Computed values

Q: What does hybrid DFT (HSE06) give for interstitial C near the interface of nitrided SiO2 on 4H-SiC(11-20) (7.3 Å into the 4H-SiC from interface 2, bonded to 1 C + 2 Si at charge +2, bonded to 1 C + 3 Si at charge -2) (remark: one site in one model; this method missed its lab check)?
A: The A$_{iso}$(C-13) at the site of maximum spin density, q = -1 is 31.4 MHz.